Calculated properties

With r2SCAN+rVV10 and r2SCAN, we obtain for Ba₄As₂O (I4mm, tetragonal) an elastic constant C11 of 75.5 GPa, an elastic constant C12 of 24.6 GPa, an elastic constant C13 of 27.6 GPa, an elastic constant C33 of 68.2 GPa, an elastic constant C44 of 17.1 GPa and an elastic constant C66 of 23.5 GPa. With r2SCAN+U and HSE06, we obtain for TiYSi₂O₇ (C2, monoclinic) an elastic constant C46 of 24.4 GPa. With r2SCAN, we obtain for monoclinic Cu2SiS3 (Cc) an elastic constant C44 of 34.9 GPa, an elastic constant C55 of 32.8 GPa, an elastic constant C66 of 42.8 GPa, an elastic constant C15 of -12.6 GPa, an elastic constant C25 of 14.4 GPa and an elastic constant C35 of 1.1 GPa. Calculations on MgBaF₄ (Cmc2₁, orthorhombic) with r2SCAN yield an elastic constant C44 of 25.1 GPa, an elastic constant C55 of 56.1 GPa and an elastic constant C66 of 32.9 GPa. With r2SCAN+rVV10 and r2SCAN, we obtain for NaH₆TeO₆F (R3, rhombohedral) an elastic constant C15 of -3.9 GPa. Calculations on MgMnVF6 (P42nm) with r2SCAN+U and HSE06 yield an elastic constant C11 of 122 GPa, an elastic constant C12 of 97.3 GPa, an elastic constant C13 of 77.2 GPa, an elastic constant C33 of 180 GPa, an elastic constant C44 of 34.2 GPa and an elastic constant C66 of 89.1 GPa. Calculations on CdZnSeS (P3m1) with r2SCAN yield an elastic constant C11 of 90.8 GPa, an elastic constant C12 of 48.7 GPa, an elastic constant C13 of 41.9 GPa, an elastic constant C33 of 114 GPa, an elastic constant C44 of 17.6 GPa and an elastic constant C14 of -1.1 GPa. Calculations on TiOF₂ (C222₁, orthorhombic) with r2SCAN+rVV10 and r2SCAN yield an elastic constant C44 of 32.9 GPa, an elastic constant C55 of 87.0 GPa and an elastic constant C66 of 21.9 GPa. Calculations on LaCsP₄O₁₂ (P2₁, monoclinic) with r2SCAN yield an elastic constant C44 of 30.5 GPa, an elastic constant C55 of 21.4 GPa, an elastic constant C66 of 24.3 GPa, an elastic constant C15 of 2.5 GPa, an elastic constant C25 of 7.5 GPa and an elastic constant C35 of -0.9 GPa. With r2SCAN, we obtain for CoPS (Pca2₁, orthorhombic) an elastic constant C44 of 117 GPa, an elastic constant C55 of 116 GPa and an elastic constant C66 of 118 GPa. Calculations on SnAg₂BaSe₂S₂ (C2, monoclinic) with r2SCAN+rVV10 and r2SCAN yield an elastic constant C44 of 18.8 GPa, an elastic constant C55 of 20.6 GPa, an elastic constant C66 of 15.9 GPa, an elastic constant C15 of -9.8 GPa, an elastic constant C25 of -7.9 GPa and an elastic constant C35 of -11.0 GPa. With r2SCAN, we obtain for Ca2YSbO6 (Pc) an elastic constant C46 of -3.7 GPa. Calculations on PbB₄O₇ (Pmn2₁, orthorhombic) with r2SCAN yield an elastic constant C44 of 116 GPa, an elastic constant C55 of 134 GPa and an elastic constant C66 of 129 GPa. Calculations on Ag₂TeSe₂S (Cc, monoclinic) with r2SCAN+rVV10 and r2SCAN yield an elastic constant C46 of 3.7 GPa. Calculations on Gd3AlO6 (Cmc21) with r2SCAN and HSE06 yield an elastic constant C11 of 250 GPa, an elastic constant C12 of 82.7 GPa, an elastic constant C13 of 97.0 GPa, an elastic constant C22 of 238 GPa, an elastic constant C23 of 97.8 GPa and an elastic constant C33 of 292 GPa. Calculations on IrNiBaO₆ (P312, trigonal) with r2SCAN+U and HSE06 yield an elastic constant C11 of 195 GPa, an elastic constant C12 of 90.7 GPa, an elastic constant C13 of 65.8 GPa, an elastic constant C33 of 137 GPa, an elastic constant C44 of 35.3 GPa and an elastic constant C15 of -15.9 GPa. Calculations on BaGeSe₂ (Pmc2₁, orthorhombic) with r2SCAN+rVV10 and r2SCAN yield an elastic constant C11 of 59.7 GPa, an elastic constant C12 of 30.3 GPa, an elastic constant C13 of 22.5 GPa, an elastic constant C22 of 59.4 GPa, an elastic constant C23 of 25.9 GPa and an elastic constant C33 of 75.4 GPa. With r2SCAN, we obtain for LaCO₃F (P6̄2m, hexagonal) an elastic constant C11 of 164 GPa, an elastic constant C12 of 95.2 GPa, an elastic constant C13 of 59.9 GPa, an elastic constant C33 of 274 GPa and an elastic constant C44 of 37.4 GPa. With r2SCAN, we obtain for NbNaKOF₅ (Pna2₁, orthorhombic) an elastic constant C11 of 45.1 GPa, an elastic constant C12 of 27.1 GPa, an elastic constant C13 of 10.5 GPa, an elastic constant C22 of 48.3 GPa, an elastic constant C23 of 19.9 GPa and an elastic constant C33 of 64.2 GPa. Calculations on Ag₂SiTe₃ (Cmc2₁, orthorhombic) with r2SCAN+rVV10 and r2SCAN yield an elastic constant C11 of 65.4 GPa, an elastic constant C12 of 39.9 GPa, an elastic constant C13 of 33.8 GPa, an elastic constant C22 of 68.6 GPa, an elastic constant C23 of 34.8 GPa and an elastic constant C33 of 80.7 GPa. With r2SCAN, we obtain for high-pressure orthorhombic FeP₄ an elastic constant C44 of 83.1 GPa, an elastic constant C55 of 116 GPa and an elastic constant C66 of 185 GPa. Calculations on Li₂B₆O₉F₂ (Cc, monoclinic) with r2SCAN yield an elastic constant C44 of 18.1 GPa, an elastic constant C55 of 19.5 GPa, an elastic constant C66 of 36.3 GPa, an elastic constant C15 of 12.0 GPa, an elastic constant C25 of 13.3 GPa and an elastic constant C35 of 23.0 GPa. With r2SCAN+U and HSE06, we obtain for VCrY₂O₈ (F222, orthorhombic) an elastic constant C11 of 322 GPa, an elastic constant C12 of 86.2 GPa, an elastic constant C13 of 92.0 GPa, an elastic constant C22 of 161 GPa, an elastic constant C23 of 130 GPa and an elastic constant C33 of 168 GPa. With r2SCAN, we obtain for TiHfO₄ (P2₁2₁2, orthorhombic) an elastic constant C44 of 86.4 GPa, an elastic constant C55 of 93.3 GPa and an elastic constant C66 of 122 GPa. With r2SCAN+rVV10 and r2SCAN, we obtain for AgZnInTe3 (Cm) an elastic constant C11 of 79.5 GPa, an elastic constant C12 of 29.3 GPa, an elastic constant C13 of 34.3 GPa, an elastic constant C22 of 71.0 GPa, an elastic constant C23 of 37.5 GPa and an elastic constant C33 of 68.2 GPa. With r2SCAN, we obtain for Pt₄TiZr₂Sb₄ (I4̄2m, tetragonal) an elastic constant C11 of 183 GPa, an elastic constant C12 of 99.5 GPa, an elastic constant C13 of 97.3 GPa, an elastic constant C33 of 188 GPa, an elastic constant C44 of 58.1 GPa and an elastic constant C66 of 65.3 GPa. With r2SCAN+rVV10 and r2SCAN, we obtain for Au₂BaSiS₄ (I222, orthorhombic) an elastic constant C44 of 5.4 GPa, an elastic constant C55 of 14.2 GPa and an elastic constant C66 of 18.9 GPa. With r2SCAN and HSE06, we obtain for CuP3O9 (Cc) an elastic constant C46 of 3.8 GPa. Calculations on RbGeI3 (P212121) with r2SCAN+rVV10 and r2SCAN yield an elastic constant C11 of 14.0 GPa, an elastic constant C12 of 10.0 GPa, an elastic constant C13 of 7.0 GPa, an elastic constant C22 of 20.6 GPa, an elastic constant C23 of 13.4 GPa and an elastic constant C33 of 30.3 GPa. Calculations on TiFe₃Bi₃SrO₁₂ (R3, rhombohedral) with r2SCAN+U and HSE06 yield an elastic constant C11 of 246 GPa, an elastic constant C12 of 117 GPa, an elastic constant C13 of 51.0 GPa, an elastic constant C33 of 166 GPa, an elastic constant C44 of 42.2 GPa and an elastic constant C14 of -22.0 GPa. With r2SCAN, we obtain for BiKP₂S₆ (P2₁, monoclinic) an elastic constant C11 of 34.7 GPa, an elastic constant C12 of 9.2 GPa, an elastic constant C13 of 12.4 GPa, an elastic constant C22 of 18.4 GPa, an elastic constant C23 of 12.8 GPa and an elastic constant C33 of 27.0 GPa. With r2SCAN+U and HSE06, we obtain for Ni₃TeO₆ (R3, rhombohedral) an elastic constant C15 of 0.4 GPa.